Computed values

A vacancy of In next to a vacancy of O in bixbyite In2O3 (space group Ia-3) (charge 0, spin 1/2, on the In site with 6 O at a mean 2.19 Å, about C1 symmetry, nucleus: In with 6 O at 2.09 to 2.22 Å, 2.17 Å from the atom with the most spin) was studied in hybrid DFT (HSE06) (remark: this charge is never the stable one), where its NQCC of ¹¹⁵In equals -167 MHz, its asymmetry parameter of the electric-field-gradient (EFG) tensor equals 0.29, its net spin within the atom's Voronoi cell equals -0.008 electrons, its s contribution to the site's PAW-sphere spin magnetisation equals -0.004 electrons, its integrated p spin density inside the atomic PAW sphere equals -0.007 electrons and its integrated d spin density inside the atomic PAW sphere equals -0.001 electrons.
The (W_In–V_In) defect complex in InGaZnO4 (indium gallium zinc oxide) (space group P2/m) (Ga and Zn ordered in rows, charge +1, spin 1/2, on the In site with 6 O at a mean 2.19 Å and the In site with 6 O at a mean 2.19 Å, about C1 symmetry, nucleus: In with 6 O at 2.12 to 2.25 Å, 2.22 Å from the atom with the most spin) was studied in hybrid DFT (HSE06), where its NQCC of ¹¹⁵In equals 161 MHz, its asymmetry parameter of the electric-field-gradient (EFG) tensor equals 0.51, its net spin within the atom's Voronoi cell equals -0.005 electrons, its s contribution to the site's PAW-sphere spin magnetisation equals -0.004 electrons and its integrated p spin density inside the atomic PAW sphere equals -0.005 electrons.